Computed values

Formula & Space group & System & Method & Result \\
\hline
La2Pt3NiIn2 & P3m1 & (11-20) surface, 9.1 Å film & DFT-PBEsol & density of states N(E) averaged over approximately E$_{F}$ ± 0.2 eV 0.504 states/eV per atom \\
lead germanate & #143 & Bi$_\text{Pb}$ defect (site 7 of 9), on 1 of 15 sublattice sites & r2SCAN+rVV10 & energy of substitution 1.76 eV \\
Ru$_{2}$Rh$_{2}$NiAl$_{5}$ & #99 & - & DFT-PBEsol & cell volume per atom 12.9 Å³/atom \\
V$_{5}$InC$_{2}$ & #71 & - & DFT-r2SCAN & computed bandgap energy 0.00 eV \\